Relaxed structures from a DFT study of the reaction Sn-O + H2O → Sn-OH + H-O of one molecule with one Sn-O bond in amorphous SnO2

They can include metastable forms, forms that only their symmetry keeps from distorting, and reference structures, such as a clean host or a free molecule. Many lattices were held, and may come from another functional. Learned potentials proposed many of the starting structures, and made any amorphous part.

A cell of the film with the gas or its products, at a minimum along the reaction's path (2 H, 71 O and 35 Sn atoms), relaxed in r2SCAN+rVV10:
108
Lattice="10.684 0.0784 0.0912 0.0793 10.8844 -0.5332 0.0901 -0.5462 10.9422" pbc="T T T"
O 0.215 1.652 0.065
O 8.078 8.58 0.201
Sn 3.478 9.889 0.159
O 9.425 3.797 0.425
O 1.598 10.479 0.385
Sn 4.925 5.183 0.533
Sn 7.321 6.823 0.48
H 5.993 9.858 0.66
O 1.989 3.104 0.841
O 6.575 10.636 0.812
H 9.263 1.406 0.922
O 3.837 1.036 1.068
Sn 0.087 6.799 1.234
O 8.45 1.18 1.42
O 3.288 5.973 1.369
O 8.906 6.06 1.435
Sn 8.851 10.044 1.368
O 7.123 3.37 1.666
O 4.429 3.622 1.834
O 1.726 7.999 1.792
O 4.374 9.096 1.795
Sn 5.631 1.958 1.893
Sn 1.138 1.471 2.007
O 6.122 6.013 1.95
O 0.481 5.126 2.312
O 9.988 8.559 2.297
Sn 2.424 4.436 2.44
Sn 9.06 4.229 2.524
O 7.119 8.269 2.585
Sn 3.436 7.489 2.764
O 10.391 0.221 2.856
O 10.31 2.698 3.055
Sn 0.91 9.46 3.097
O 8 10.751 3.138
Sn 6.107 9.824 3.213
O 2.183 0.205 3.351
O 5.12 0.793 3.471
O 2.279 2.736 3.454
Sn 6.681 6.65 3.807
O 8.54 5.64 3.922
O 2.726 5.823 3.913
O 7.94 2.966 4.045
O 4.957 7.936 4.118
O 2.487 8.645 4.133
Sn 9.179 1.354 4.233
Sn 3.295 1.399 4.557
O 5.771 5.101 4.625
O 10.661 10.249 4.772
O 6.328 10.074 5.184
O 0.143 4.713 5.303
O 0.265 7.376 5.261
O 7.629 7.57 5.333
O 4.832 2.413 5.46
Sn 6.682 3.635 5.534
Sn 9.271 6.261 5.737
Sn 3.719 8.731 5.74
Sn 1.769 5.974 5.765
O 3.826 -0.045 5.977
O 1.836 1.662 6.048
O 9.836 1.993 6.043
O 7.308 1.801 6.357
O 2.503 4.106 6.503
Sn 10.68 9.242 6.51
Sn 0.606 3.24 6.57
O 8.188 4.748 6.579
O 3.206 7.013 6.556
O 2.077 9.559 6.638
Sn 5.555 0.893 6.695
O 8.853 10.232 6.695
Sn 7.201 8.934 6.767
O 9.159 7.649 7.244
O 5.12 8.673 7.172
O 5.709 3.94 7.407
O 0.757 5.781 7.605
Sn 2.29 0.59 7.67
Sn 8.879 1.363 7.792
O 6.337 6.552 7.884
O 4.136 1.63 8.045
Sn 3.82 3.765 7.999
O 6.382 -0.039 8.204
O 0.262 0.312 8.203
O 10.355 3.024 8.403
Sn 7.283 4.902 8.411
O 0.439 8.58 8.36
O 7.855 2.972 8.701
O 3.547 5.61 8.793
Sn 4.812 7.359 8.814
O 7.557 8.807 8.778
O 2.138 2.532 8.995
Sn 1.678 6.383 9.226
Sn 9.3 7.875 9.321
Sn 0.714 10.248 9.515
O 2.668 -0.032 9.61
O 8.537 5.999 9.583
O 8.418 0.781 9.741
O 2.992 7.886 9.735
O 5.15 9.235 9.859
O 4.319 3.447 10.017
Sn 6.747 -0.432 10.127
Sn 0.537 3.029 10.202
Sn 3.537 1.671 10.403
O 0.216 7.181 10.402
O 9.732 9.627 10.399
O 6.807 4.373 10.496
O 1.176 4.889 10.55
O 5.475 6.524 10.629
O 5.951 1.383 10.744
Sn 7.779 2.522 10.661

A cell of the film after the reaction (2 H, 71 O and 35 Sn atoms), relaxed in r2SCAN+rVV10:
108
Lattice="10.684 0.0784 0.0912 0.0793 10.8844 -0.5332 0.0901 -0.5462 10.9422" pbc="T T T"
O 0.33 1.697 0.08
O 5.853 1.911 0.109
O 8.238 8.44 0.216
Sn 3.428 9.86 0.2
O 9.525 3.861 0.329
Sn 7.354 6.753 0.435
O 1.478 10.298 0.354
Sn 4.936 5.161 0.554
H 6.289 9.444 0.581
O 2.061 3.23 0.817
O 6.686 10.308 0.805
Sn 0.184 6.861 1.132
O 3.425 1.001 1.163
O 3.314 5.937 1.404
O 9.008 6.156 1.395
Sn 8.824 9.988 1.371
O 8.039 1.319 1.532
O 7.403 3.758 1.682
H 8.825 1.839 1.805
O 1.782 8.001 1.758
O 4.353 9.073 1.833
Sn 1.295 1.372 1.895
O 4.591 3.585 1.94
O 6.11 6.071 1.925
O 0.55 5.177 2.288
O 10.039 8.561 2.287
Sn 6.189 2.266 2.355
Sn 9.278 4.425 2.418
Sn 2.481 4.4 2.473
O 7.125 8.26 2.609
O 10.365 0.285 2.769
Sn 3.438 7.468 2.79
O 10.06 2.693 3.04
Sn 0.897 9.471 3.074
O 8.041 10.666 3.148
Sn 6.08 9.83 3.156
O 2.178 0.128 3.358
O 5.123 0.791 3.353
O 2.19 2.67 3.425
Sn 6.663 6.636 3.8
O 8.51 5.561 3.928
O 2.725 5.796 3.941
O 7.435 2.556 4.011
O 4.925 7.905 4.149
O 2.414 8.589 4.149
Sn 9.179 1.262 4.291
Sn 3.311 1.358 4.509
O 5.754 5.052 4.564
O 10.589 10.335 4.71
O 6.341 10.064 5.164
O 0.121 4.739 5.281
O 0.198 7.422 5.256
O 7.592 7.546 5.332
O 4.801 2.373 5.454
Sn 6.587 3.603 5.576
Sn 9.227 6.27 5.733
Sn 3.671 8.748 5.743
Sn 1.725 6.006 5.757
O 3.825 -0.073 5.928
O 1.831 1.659 6.024
O 9.759 2.068 6.029
O 7.268 1.821 6.484
Sn 0.606 3.244 6.528
O 2.478 4.141 6.51
O 8.143 4.725 6.535
Sn 10.633 9.307 6.472
O 3.117 7.064 6.602
O 2.011 9.632 6.592
Sn 5.544 0.838 6.708
O 8.814 10.26 6.7
Sn 7.175 8.914 6.802
O 9.081 7.667 7.239
O 5.088 8.676 7.164
O 5.668 3.964 7.419
O 0.705 5.852 7.576
Sn 2.266 0.644 7.702
Sn 8.865 1.398 7.832
O 6.335 6.577 7.86
O 4.146 1.616 8.026
Sn 3.785 3.742 8.026
O 0.208 0.388 8.211
O 6.343 -0.057 8.263
O 0.337 8.676 8.328
O 10.392 3.079 8.379
Sn 7.271 4.912 8.381
O 7.885 3.011 8.734
O 3.561 5.598 8.793
Sn 4.825 7.384 8.826
O 7.503 8.816 8.842
O 2.191 2.574 8.969
Sn 1.703 6.421 9.154
Sn 9.274 7.891 9.304
O 8.555 5.972 9.529
Sn 0.643 10.284 9.53
O 2.629 0.014 9.606
O 3.005 7.889 9.702
O 8.363 0.813 9.778
O 5.072 9.313 9.864
O 4.366 3.411 10.036
Sn 6.697 -0.401 10.214
Sn 0.629 3.078 10.17
O 0.252 7.266 10.319
O 9.618 9.73 10.427
Sn 3.639 1.636 10.512
O 6.791 4.378 10.468
O 1.201 4.975 10.521
O 5.497 6.545 10.621
Sn 7.831 2.559 10.693

A cell of the film after the reaction (2 H, 71 O and 35 Sn atoms), relaxed in r2SCAN+rVV10:
108
Lattice="10.684 0.0784 0.0912 0.0793 10.8844 -0.5332 0.0901 -0.5462 10.9422" pbc="T T T"
O 5.337 7.048 -0.264
O 0.14 1.683 0.026
O 7.93 8.637 0.195
O 1.687 10.671 0.274
O 9.439 3.88 0.401
Sn 3.51 9.786 0.371
Sn 4.874 5.188 0.553
Sn 7.276 6.848 0.56
O 2.082 3.028 0.789
O 3.927 0.959 1.084
O 6.927 0.248 1.227
Sn 10.74 6.533 1.196
Sn 8.762 10.152 1.24
O 3.21 5.971 1.408
O 8.844 6.034 1.54
O 2.25 8.569 1.481
O 7.364 3.029 1.694
Sn 1.123 1.472 1.941
Sn 5.668 1.861 1.861
O 4.519 3.607 1.861
O 4.692 9.071 1.923
O 6.076 6.004 2.004
O 0.459 4.752 2.183
O 9.773 8.615 2.172
Sn 2.484 4.37 2.473
Sn 9.081 4.09 2.619
O 10.345 0.148 2.653
H 9.04 8.267 2.748
O 0.918 7.196 2.813
Sn 3.437 7.495 2.789
O 7.286 8.173 2.763
Sn 0.962 9.413 2.94
O 10.299 2.518 3.112
Sn 6.143 9.756 3.204
O 2.127 0.22 3.345
O 5.145 0.757 3.485
O 2.303 2.693 3.451
O 7.908 -0.074 3.578
H 0.468 6.928 3.646
Sn 6.667 6.561 3.892
O 8.583 5.583 3.987
O 2.795 5.735 3.975
O 2.51 8.678 4.127
O 8.046 2.878 4.152
O 4.95 7.813 4.199
Sn 9.295 1.178 4.377
Sn 3.334 1.358 4.527
O 5.798 4.974 4.641
O 10.571 10.191 4.606
O 6.348 10.034 5.173
O 0.15 4.667 5.343
O 0.244 7.326 5.31
O 7.618 7.48 5.426
O 4.864 2.365 5.475
Sn 6.725 3.551 5.586
Sn 1.801 5.904 5.798
Sn 9.27 6.194 5.841
Sn 3.703 8.713 5.752
O 3.825 -0.067 6.011
O 1.841 1.649 6.008
O 9.874 1.937 6.14
O 7.33 1.741 6.417
O 2.527 4.08 6.507
Sn 10.669 9.244 6.496
Sn 0.632 3.212 6.645
O 3.124 7.049 6.62
O 2.006 9.582 6.565
Sn 5.556 0.858 6.71
O 8.182 4.711 6.66
O 8.855 10.213 6.655
Sn 7.181 8.911 6.787
O 5.092 8.672 7.196
O 9.188 7.627 7.299
O 5.696 3.956 7.435
Sn 2.302 0.609 7.635
O 0.749 5.734 7.629
Sn 8.881 1.34 7.867
Sn 3.806 3.781 8.043
O 6.327 6.577 7.955
O 4.172 1.645 8.06
O 6.389 -0.074 8.209
O 0.231 0.292 8.185
O 10.317 3.017 8.444
O 0.447 8.564 8.408
Sn 7.242 4.911 8.467
O 7.826 2.98 8.706
O 3.519 5.646 8.8
O 7.563 8.837 8.773
O 2.124 2.561 8.896
Sn 4.788 7.391 8.867
Sn 1.663 6.492 9.195
Sn 9.263 7.883 9.366
O 2.679 0.001 9.518
Sn 0.736 10.286 9.5
O 8.509 6.004 9.667
O 2.975 7.957 9.702
O 8.371 0.777 9.813
O 5.136 9.208 9.958
O 4.21 3.492 10.054
Sn 6.654 -0.446 10.157
Sn 0.576 2.988 10.202
Sn 3.656 1.597 10.372
O 9.71 9.679 10.382
O 1.177 4.893 10.505
O 0.197 7.187 10.503
O 5.85 1.467 10.639
Sn 7.806 2.556 10.644
O 6.788 4.359 10.581

A cell of the film with the gas or its products, at a minimum along the reaction's path (2 H, 71 O and 35 Sn atoms), relaxed in r2SCAN+rVV10:
108
Lattice="10.6012 -0.0528 0.2385 -0.0532 11.1189 -0.2633 0.2412 -0.2624 10.9249" pbc="T T T"
O 10.282 8.566 0.124
O 6.005 4.098 0.265
O 4.904 7.117 0.313
Sn 0.677 6.964 0.404
O 7.872 7.718 0.363
H 8.466 10.541 0.363
O 2.575 2.468 0.672
Sn 4.035 3.997 0.72
H 7.784 9.033 0.782
O 2.152 9.539 0.752
O 6.069 0.583 0.948
Sn 9.636 4.147 1.092
O 7.982 9.985 1.095
O 4.635 9.384 1.421
Sn 6.739 2.462 1.475
O 0.341 0.374 1.596
O 9.614 6.093 1.7
O 6.63 6.005 1.847
O 3.621 5.471 1.998
O 4.87 2.86 2.068
O 0.641 3.793 2.059
O 8.319 3.296 2.247
O 1.458 6.999 2.268
Sn 1.475 1.936 2.389
Sn 5.019 7.211 2.365
Sn 6.497 10.53 2.399
Sn 8.149 7.162 2.549
Sn 3.094 9.891 2.669
O 6.649 8.491 2.854
O 3.093 0.771 3.007
Sn 1.941 5.109 3.1
O 9.555 8.49 3.178
Sn 10.008 10.573 3.301
O 2.69 3.247 3.428
O 1.231 9.655 3.404
O 8.256 0.126 3.507
O 6.342 1.535 3.459
O 3.5 8.071 3.476
O 4.982 10.368 3.784
Sn 4.374 2.22 3.883
O 0.406 1.249 3.982
O 0.258 5.696 4.018
Sn 0.509 7.801 4.035
O 7.961 6.059 4.24
O 5.188 6.499 4.25
O 5.797 3.641 4.737
O 2.772 5.455 4.964
O 9.002 3.269 5.106
Sn 7.34 2.297 5.192
Sn 6.352 5.427 5.415
Sn 3.694 7.264 5.446
O 10.047 10.358 5.369
Sn 9.346 5.261 5.512
O 1.845 8.051 5.601
O 4.637 1.36 5.66
Sn 5.491 10.503 5.698
O 1.944 2.551 5.807
O 7.313 0.444 5.925
Sn 0.919 0.879 5.912
O 9.973 7.348 5.948
O 2.288 10.756 6.198
O 4.476 8.886 6.408
O 7.066 9.164 6.4
Sn 2.006 4.345 6.567
O 7.779 5.274 6.752
O 5.177 6.42 6.768
Sn 8.645 10.449 6.787
O 10.679 4.944 6.946
O 6.577 2.831 7.187
O 3.905 4.1 7.3
Sn 0.718 7.784 7.289
Sn 4.702 2.229 7.5
O 2.348 6.236 7.509
O 10.214 0.735 7.682
O 5.06 0.055 7.803
Sn 6.131 8.016 7.778
O 9.651 9.066 7.921
Sn 2.906 10.668 8.078
O 3.034 1.628 8.326
O 1.175 3.571 8.337
O 8.999 3.048 8.454
O 7.808 0.362 8.593
O 1.739 9.051 8.611
Sn 3.893 5.674 8.73
O 7.521 6.971 8.811
O 4.499 7.621 8.846
Sn 10.125 4.689 8.902
O 10.284 6.73 8.979
O 5.849 5.039 9.102
Sn 7.086 3.321 9.165
O 6.76 9.271 9.377
Sn 9.448 1.231 9.489
O 5.484 1.999 9.472
Sn 8.877 8.284 9.584
O 1.562 0.422 9.692
O 4.131 10.274 9.721
Sn 6.103 0.041 9.772
Sn 1.952 2.493 9.805
O 3.327 4.138 9.967
O 9.557 10.524 10.181
O 8.502 4.716 10.291
O 2.643 6.837 10.343
O 0.589 4.888 10.489
O 7.901 1.964 10.588
Sn 3.932 8.431 10.607
Sn 0.868 10.097 10.585
Sn 6.88 5.954 10.663
O 10.602 2.317 10.786

A cell of the film with the gas or its products, at a minimum along the reaction's path (2 H, 71 O and 35 Sn atoms), relaxed in r2SCAN+rVV10:
108
Lattice="10.6012 -0.0528 0.2385 -0.0532 11.1189 -0.2633 0.2412 -0.2624 10.9249" pbc="T T T"
H 8.76 10.906 -0.026
O 10.251 8.672 0.229
O 5.988 4.063 0.268
Sn 0.643 7.009 0.439
O 4.92 7.12 0.361
O 7.98 7.415 0.46
O 7.895 9.854 0.606
O 2.55 2.469 0.669
Sn 4.02 3.956 0.735
O 2.19 9.524 0.777
O 6.094 0.558 0.882
Sn 9.67 4.138 1.105
H 8.595 9.481 1.171
O 4.645 9.448 1.379
Sn 6.781 2.408 1.483
O 0.403 0.354 1.607
O 9.682 6.025 1.833
O 6.564 5.866 1.942
O 4.869 2.731 1.993
O 3.607 5.428 2.022
O 0.642 3.771 2.109
O 8.369 3.237 2.231
Sn 6.453 10.323 2.154
O 1.453 6.988 2.312
Sn 1.485 1.926 2.41
Sn 4.98 7.09 2.41
Sn 8.122 7.067 2.541
Sn 3.104 9.884 2.687
O 6.612 8.393 2.81
O 8.251 -0.067 3.105
O 3.073 0.754 3.05
Sn 1.908 5.093 3.135
O 9.519 8.461 3.163
Sn 10.009 10.55 3.301
O 2.738 3.238 3.413
O 1.221 9.636 3.415
O 6.431 1.579 3.463
O 3.507 8.078 3.484
O 5.043 10.387 3.707
Sn 4.427 2.19 3.843
O 0.339 1.245 3.973
O 0.252 5.705 4.11
Sn 0.468 7.801 4.067
O 7.931 6.051 4.287
O 5.146 6.514 4.323
O 5.767 3.651 4.756
O 2.756 5.459 4.979
Sn 7.334 2.319 5.203
O 8.994 3.301 5.156
O 10.004 10.346 5.365
Sn 6.316 5.424 5.451
Sn 3.635 7.278 5.501
O 4.639 1.337 5.622
Sn 9.311 5.287 5.575
Sn 5.535 10.486 5.631
O 1.791 2.635 5.75
O 1.773 8.036 5.66
O 7.391 0.405 5.825
Sn 0.894 0.9 5.894
O 9.883 7.424 5.981
O 2.265 10.765 6.141
O 4.445 8.917 6.402
O 7.05 9.138 6.391
Sn 1.971 4.382 6.586
O 7.732 5.312 6.806
O 5.144 6.421 6.808
Sn 8.635 10.401 6.823
O 10.663 5.08 7.02
O 6.575 2.801 7.168
O 3.888 4.092 7.283
Sn 0.593 7.797 7.356
Sn 4.686 2.224 7.452
O 2.36 6.249 7.529
O 5.08 0.069 7.746
O 10.234 0.701 7.684
Sn 6.132 7.987 7.789
Sn 2.916 10.652 8.012
O 9.518 9.057 8.101
O 2.988 1.635 8.217
O 1.151 3.597 8.344
O 8.982 3.12 8.378
O 7.813 0.381 8.576
O 1.687 9.084 8.608
Sn 3.895 5.66 8.727
O 7.466 6.968 8.923
O 4.492 7.604 8.862
Sn 10.121 4.745 8.966
Sn 7.06 3.321 9.143
O 5.841 5.014 9.11
O 10.271 6.77 9.118
O 6.694 9.29 9.321
Sn 9.446 1.376 9.396
O 5.438 2.009 9.436
Sn 6.076 0.062 9.713
O 1.665 0.428 9.694
O 4.117 10.259 9.667
Sn 1.978 2.488 9.772
Sn 8.68 8.331 9.816
O 3.33 4.133 9.972
O 9.709 10.784 10.189
O 8.508 4.628 10.324
O 2.623 6.863 10.384
O 7.878 1.962 10.542
O 0.605 4.922 10.531
Sn 3.952 8.422 10.609
Sn 0.965 10.114 10.577
O 10.623 2.364 10.74
Sn 6.861 5.852 10.737

A cell of the film after the reaction (2 H, 71 O and 35 Sn atoms), relaxed in r2SCAN+rVV10:
108
Lattice="10.6012 -0.0528 0.2385 -0.0532 11.1189 -0.2633 0.2412 -0.2624 10.9249" pbc="T T T"
O 7.154 9.861 0.004
O 10.494 8.651 0.1
O 6.093 3.936 0.276
O 5.043 7.351 0.326
O 8.148 7.552 0.448
H 9.005 10.927 0.443
Sn 0.836 7.062 0.526
O 2.691 2.304 0.654
Sn 4.127 3.841 0.744
O 2.167 9.208 0.897
O 5.898 0.799 1.157
Sn 9.802 4.232 1.162
O 4.629 9.655 1.309
O 0.649 0.316 1.515
Sn 6.916 2.497 1.661
O 6.652 5.926 1.783
O 3.65 5.438 1.905
O 9.8 6.106 1.881
O 0.834 3.812 2.036
Sn 6.448 10.336 2.102
O 8.381 10.951 2.152
O 5.086 3.103 2.285
O 8.483 3.408 2.311
Sn 5.016 7.045 2.337
Sn 1.594 1.927 2.394
O 1.577 6.963 2.405
Sn 8.181 7.124 2.489
Sn 3.117 9.886 2.655
O 6.634 8.416 2.751
O 3.16 0.766 3.079
O 9.579 8.479 3.128
Sn 10.06 10.529 3.127
Sn 2.033 5.072 3.176
O 2.815 3.215 3.44
O 1.25 9.654 3.425
O 3.641 8.116 3.453
O 6.62 1.608 3.588
O 5.121 10.446 3.709
O 0.297 1.272 3.825
Sn 4.521 2.186 3.908
Sn 0.51 7.79 4.033
O 0.336 5.66 4.122
O 7.984 6.065 4.239
O 5.182 6.419 4.219
O 5.843 3.672 4.929
O 2.853 5.416 5.024
O 9.083 3.272 5.235
O 9.893 10.395 5.182
Sn 7.38 2.381 5.389
Sn 3.711 7.268 5.412
Sn 9.367 5.275 5.543
Sn 6.395 5.498 5.46
O 1.831 7.956 5.594
Sn 5.51 10.561 5.642
O 4.655 1.4 5.691
O 1.722 2.657 5.721
Sn 0.753 0.96 5.785
O 7.382 0.433 5.889
O 9.905 7.422 5.916
O 2.157 10.851 5.989
O 4.357 8.974 6.357
O 6.981 9.177 6.418
Sn 1.998 4.349 6.627
O 5.203 6.519 6.726
O 7.812 5.327 6.818
Sn 8.64 10.363 6.751
O 10.674 5.045 7.023
O 6.617 2.764 7.334
Sn 0.621 7.705 7.271
O 3.901 4.064 7.396
O 10.011 0.795 7.49
Sn 4.705 2.183 7.592
O 2.283 6.169 7.596
O 4.942 0.058 7.732
Sn 5.912 8.172 7.791
Sn 2.87 10.616 7.808
O 9.619 9.123 8.03
O 2.986 1.572 8.338
O 1.157 3.57 8.387
O 1.654 9.054 8.382
O 9.032 3 8.572
O 7.922 0.089 8.722
O 4.314 7.558 8.773
Sn 3.796 5.631 8.866
Sn 10.127 4.724 8.962
O 10.139 6.771 8.978
O 7.339 7.473 9.036
O 5.843 5.092 9.198
Sn 7.121 3.317 9.282
O 5.537 9.55 9.342
O 1.051 0.569 9.398
Sn 9.618 1.184 9.481
O 5.508 1.931 9.522
Sn 1.942 2.444 9.823
Sn 9.011 8.428 9.84
O 3.188 10.386 9.845
O 3.334 4.034 10.05
Sn 6.436 0.184 10.069
O 8.465 4.731 10.259
O 2.761 6.773 10.412
O 0.605 5.04 10.5
Sn 3.99 8.554 10.517
Sn 1.226 10.128 10.464
O 9.642 10.532 10.462
O 7.94 1.712 10.649
Sn 6.946 6.077 10.629
H 6.679 9.01 10.617
O 10.611 2.412 10.887

A cell of the film after the gas was taken out (70 O and 35 Sn atoms), relaxed in r2SCAN+rVV10:
105
Lattice="10.6012 -0.0528 0.2385 -0.0532 11.1189 -0.2633 0.2412 -0.2624 10.9249" pbc="T T T"
O 10.251 8.627 0.228
O 6.057 4.064 0.328
Sn 0.658 6.971 0.294
O 4.905 7.17 0.37
O 7.695 8.035 0.578
O 2.554 2.451 0.67
Sn 4.099 3.887 0.717
O 2.164 9.508 0.732
O 6.269 0.421 0.857
Sn 9.644 4.168 1.121
O 4.622 9.499 1.391
Sn 6.849 2.32 1.503
O 0.433 0.369 1.603
O 9.558 6.152 1.609
O 4.897 2.567 1.946
O 6.649 6.002 1.86
O 3.668 5.381 1.991
O 0.636 3.785 2.11
O 1.443 6.952 2.198
O 8.377 3.25 2.269
Sn 6.363 10.339 2.271
O 8.272 10.837 2.335
Sn 1.484 1.942 2.412
Sn 4.963 7.081 2.408
Sn 8.13 7.237 2.536
Sn 3.058 9.867 2.671
O 6.54 8.439 2.989
O 3.037 0.742 3.079
Sn 1.938 5.101 3.075
O 9.529 8.486 3.249
Sn 9.983 10.552 3.231
O 2.778 3.239 3.382
O 1.196 9.637 3.389
O 6.494 1.468 3.465
O 3.476 8.053 3.466
Sn 4.437 2.143 3.834
O 4.946 10.424 3.765
O 0.287 1.268 3.944
O 0.229 5.713 4.001
Sn 0.508 7.783 4.035
O 7.952 6.073 4.225
O 5.091 6.431 4.291
O 5.822 3.636 4.694
O 2.716 5.462 4.944
O 8.97 3.308 5.189
Sn 7.314 2.316 5.277
O 9.961 10.393 5.303
Sn 6.359 5.432 5.393
Sn 9.337 5.31 5.541
Sn 3.635 7.251 5.543
O 1.779 8.057 5.635
O 4.707 1.384 5.651
O 1.835 2.61 5.743
Sn 5.497 10.464 5.678
O 7.386 0.36 5.773
Sn 0.85 0.918 5.873
O 9.917 7.388 5.959
O 2.237 10.81 6.148
O 4.396 8.926 6.397
O 7.041 9.135 6.429
Sn 2.015 4.37 6.566
O 7.759 5.386 6.781
O 5.238 6.446 6.777
Sn 8.64 10.405 6.799
O 10.695 5.033 6.975
O 6.595 2.836 7.224
O 3.932 4.109 7.291
Sn 0.61 7.796 7.337
O 2.478 6.282 7.439
Sn 4.706 2.241 7.507
O 10.188 0.711 7.674
O 5.081 0.088 7.769
Sn 6.27 7.904 7.824
O 9.55 9.028 8.023
Sn 2.872 10.668 8.022
O 3.024 1.633 8.305
O 1.204 3.61 8.333
O 9.004 3.084 8.486
O 7.798 0.363 8.565
O 1.705 9.07 8.601
Sn 3.911 5.682 8.774
Sn 10.15 4.71 8.94
O 4.593 7.62 8.861
O 7.689 7.053 8.989
O 10.49 6.694 9.148
Sn 7.095 3.376 9.244
O 5.9 5.117 9.169
O 6.731 9.303 9.38
Sn 9.444 1.221 9.498
O 5.471 2.027 9.489
O 1.522 0.435 9.648
Sn 6.074 0.063 9.712
O 4.103 10.295 9.675
Sn 1.944 2.505 9.805
Sn 8.734 8.653 9.875
O 3.384 4.104 9.973
O 8.52 4.754 10.34
O 2.677 6.836 10.291
O 9.523 10.552 10.265
O 0.654 4.814 10.546
O 7.906 1.966 10.574
Sn 3.953 8.451 10.584
Sn 0.873 10.122 10.585
Sn 6.95 6.07 10.727
O 10.595 2.316 10.783

A cell of the film with the gas or its products, at a minimum along the reaction's path (2 H, 71 O and 35 Sn atoms), relaxed in r2SCAN+rVV10:
108
Lattice="10.684 0.0784 0.0912 0.0793 10.8844 -0.5332 0.0901 -0.5462 10.9422" pbc="T T T"
O 5.362 7.066 -0.287
O 0.28 1.588 0.016
O 7.995 8.667 0.191
Sn 3.565 9.852 0.209
O 1.664 10.421 0.378
O 9.457 3.774 0.463
Sn 7.286 6.889 0.549
H 9.525 1.333 0.593
Sn 4.927 5.169 0.551
O 1.993 3.098 0.828
O 3.774 1.033 1.037
O 8.752 1.27 1.245
Sn 0.094 6.765 1.21
O 6.516 0.026 1.39
O 3.287 5.954 1.385
O 8.896 6.066 1.432
Sn 8.889 10.026 1.36
O 7.165 3.24 1.689
Sn 5.609 1.89 1.845
O 4.441 3.602 1.834
O 1.719 7.963 1.792
O 4.369 9.084 1.876
Sn 1.238 1.416 1.97
H 9.116 1.822 1.978
O 6.12 5.991 1.986
O 0.464 5.092 2.326
O 9.979 8.523 2.299
Sn 2.434 4.404 2.423
Sn 9.113 4.262 2.584
O 7.097 8.266 2.599
O 10.434 0.17 2.784
Sn 3.419 7.452 2.788
O 10.269 2.579 2.978
Sn 6.11 9.915 3.022
Sn 0.904 9.443 3.075
O 2.186 0.189 3.391
O 2.264 2.714 3.438
O 5.039 0.831 3.488
O 7.96 -0.039 3.584
O 8.523 5.671 3.938
O 2.697 5.791 3.911
Sn 6.63 6.663 3.852
O 8.079 2.94 4.118
O 2.445 8.628 4.129
O 4.886 7.818 4.168
Sn 9.308 1.25 4.423
Sn 3.286 1.425 4.589
O 5.803 5.055 4.649
O 10.583 10.33 4.713
O 6.279 10.074 5.068
O 0.234 7.411 5.247
O 0.125 4.716 5.293
O 7.608 7.578 5.365
O 4.843 2.417 5.498
Sn 6.747 3.608 5.55
Sn 1.742 5.981 5.729
Sn 9.253 6.279 5.75
Sn 3.683 8.747 5.726
O 3.785 -0.022 6.033
O 1.81 1.734 6.059
O 9.872 2.052 6.173
O 7.337 1.767 6.381
O 2.536 4.138 6.472
Sn 10.643 9.267 6.506
O 1.994 9.611 6.547
O 8.212 4.763 6.622
O 3.07 7.084 6.6
Sn 5.561 0.874 6.679
Sn 0.611 3.357 6.704
Sn 7.145 8.978 6.746
O 8.822 10.252 6.653
O 5.086 8.642 7.142
O 9.185 7.664 7.253
O 5.744 3.943 7.418
Sn 2.253 0.624 7.643
O 0.726 5.656 7.604
Sn 8.89 1.362 7.865
O 6.322 6.557 7.903
Sn 3.845 3.791 7.972
O 4.16 1.656 8.061
O 6.339 -0.079 8.207
O 0.215 0.264 8.222
O 0.492 8.511 8.345
Sn 7.277 4.92 8.443
O 10.351 3.022 8.507
O 7.864 2.988 8.719
O 3.52 5.638 8.745
O 7.56 8.838 8.75
Sn 4.787 7.349 8.818
O 2.137 2.529 8.963
Sn 1.65 6.405 9.194
Sn 9.269 7.889 9.318
O 2.691 -0.051 9.532
Sn 0.813 10.157 9.502
O 8.493 6.039 9.632
Sn 6.759 10.412 9.666
O 8.339 0.774 9.778
O 2.98 7.877 9.765
O 5.125 9.212 9.819
O 4.252 3.515 10.012
Sn 3.651 1.639 10.289
Sn 0.59 3.022 10.256
O 0.179 7.176 10.392
O 9.769 9.625 10.385
O 6.809 4.379 10.532
O 5.847 1.425 10.639
O 1.185 4.916 10.567
Sn 7.776 2.554 10.674
